## P21/c La2SiO5(010) on Fm-3m Pt(111), which rearranged
r2SCAN+rVV10 results
remark: an idealized interface; this method failed its lab check
clamped-ion inverse interface capacitance: 1.7 m²/F
clamped-ion EOT penalty: 0.6 Å

## P63mc AlN(11-20) on P42/mnm MoO2(100)
r2SCAN+rVV10 results
remark: an idealized interface; this method failed its lab check
clamped-ion inverse interface capacitance: 1.2 m²/F
clamped-ion EOT penalty: 0.4 Å

## SiO2(100) [I-42d] on a tetragonal TiAl(101) substrate
r2SCAN+rVV10 results
remark: an idealized interface; this method failed its lab check
clamped-ion inverse interface capacitance: -2.7 m²/F
clamped-ion EOT penalty: -0.9 Å

## cubic HfO2(110) on a body-centered cubic Mo(110) substrate
r2SCAN+rVV10 results
remark: an idealized interface; this method failed its lab check
clamped-ion inverse interface capacitance: -1.2 m²/F
clamped-ion EOT penalty: -0.4 Å

## rhombohedral Al2O3(0001) on a face-centered cubic Rh(111) substrate
r2SCAN+rVV10 results
remark: an idealized interface; this method failed its lab check
clamped-ion inverse interface capacitance: -1.6 m²/F
clamped-ion EOT penalty: -0.6 Å

## orthorhombic SrHfO3(010) on a face-centered cubic Rh(100) substrate
r2SCAN+rVV10 results
remark: an idealized interface; this method failed its lab check
clamped-ion inverse interface capacitance: -1.9 m²/F
clamped-ion EOT penalty: -0.7 Å

## I41/amd HfSiO4(101) on Im-3m W(110)
r2SCAN+rVV10 results
remark: an idealized interface; this method failed its lab check
clamped-ion inverse interface capacitance: -0.5 m²/F
clamped-ion EOT penalty: -0.2 Å

## Fm-3m BaF2(111) on monolayer WSe2
r2SCAN+rVV10 results
remark: an idealized interface; this method failed its lab check
clamped-ion inverse interface capacitance: 9.0 m²/F
clamped-ion EOT penalty: 3.1 Å

## zircon-type HfSiO4(101) on a cubic CoSi2(110) substrate
r2SCAN+rVV10 results
remark: an idealized interface; this method failed its lab check
clamped-ion inverse interface capacitance: 1.6 m²/F
clamped-ion EOT penalty: 0.6 Å

## α-CaF2(110) on a face-centered cubic Pd(110) substrate
r2SCAN+rVV10 results
remark: an idealized interface; this method failed its lab check
clamped-ion inverse interface capacitance: 1.4 m²/F
clamped-ion EOT penalty: 0.5 Å

## R-3c Ga2O3(0001) on Fm-3m Al(111)
r2SCAN+rVV10 results
remark: an idealized interface; this method failed its lab check
clamped-ion inverse interface capacitance: -0.1 m²/F
clamped-ion EOT penalty: 0.0 Å

## epitaxial SrZr0.75Ti0.25O3 on Ge(001), with 0 added O atoms
r2SCAN+rVV10 results
remark: an idealized interface; not checked against measurements
clamped-ion inverse interface capacitance: 8.4 m²/F
clamped-ion EOT penalty: 2.9 Å

## Pnma CaZrO3(010) on P63mc MoN(10-10)
r2SCAN+rVV10 results
remark: an idealized interface; this method failed its lab check
clamped-ion inverse interface capacitance: -0.4 m²/F
clamped-ion EOT penalty: -0.1 Å

## Pbca HfO2(010) on I4/mmm WSi2(001)
r2SCAN+rVV10 results
remark: an idealized interface; this method failed its lab check
clamped-ion inverse interface capacitance: -0.8 m²/F
clamped-ion EOT penalty: -0.3 Å

## Fm-3m SrF2(111) on Fm-3m VN(100)
r2SCAN+rVV10 results
remark: an idealized interface; this method failed its lab check
clamped-ion inverse interface capacitance: 3.0 m²/F
clamped-ion EOT penalty: 1.0 Å

## tetragonal MgF2(100) on a fcc Cu(110) substrate
r2SCAN+rVV10 results
remark: an idealized interface; this method failed its lab check
clamped-ion inverse interface capacitance: 1.6 m²/F
clamped-ion EOT penalty: 0.6 Å

## orthorhombic LaLuO3(100) on a face-centered cubic Al(110) substrate
r2SCAN+rVV10 results
remark: an idealized interface; this method failed its lab check
clamped-ion inverse interface capacitance: 0.4 m²/F
clamped-ion EOT penalty: 0.1 Å

## Fm-3m BaF2(110) on monolayer MoTe2
r2SCAN+rVV10 results
remark: an idealized interface; this method failed its lab check
clamped-ion inverse interface capacitance: 10.0 m²/F
clamped-ion EOT penalty: 3.5 Å

## hexagonal BN(0001) on a hexagonal Co(0001) substrate
r2SCAN+rVV10 results
remark: an idealized interface; this method failed its lab check
clamped-ion inverse interface capacitance: -5.5 m²/F
clamped-ion EOT penalty: -1.9 Å

## monoclinic HfZrO4(001) on a cubic Fe(110) substrate
r2SCAN+rVV10 results
remark: an idealized interface; this method failed its lab check
clamped-ion inverse interface capacitance: -1.0 m²/F
clamped-ion EOT penalty: -0.4 Å

## cubic SiC2N4(100) (distorted by relaxation) on a tetragonal MoO2(001) substrate
r2SCAN+rVV10 results
remark: carriers leaked into the film; an idealized interface; this method failed its lab check
clamped-ion inverse interface capacitance: -4.0 m²/F
clamped-ion EOT penalty: -1.4 Å

## Pca21 HfO2(110) on Pm-3m NiAl(110)
r2SCAN+rVV10 results
remark: an idealized interface; this method failed its lab check
clamped-ion inverse interface capacitance: 0.1 m²/F
clamped-ion EOT penalty: 0.0 Å

## monoclinic HfZrO4(001) on a cubic ZrN(100) substrate
r2SCAN+rVV10 results
remark: carriers leaked into the film; an idealized interface; this method failed its lab check
clamped-ion inverse interface capacitance: -1.4 m²/F
clamped-ion EOT penalty: -0.5 Å

## orthorhombic perovskite YScO3(100) on a single-layer WS2 substrate
r2SCAN+rVV10 results
remark: an idealized interface; this method failed its lab check
clamped-ion inverse interface capacitance: 6.3 m²/F
clamped-ion EOT penalty: 2.2 Å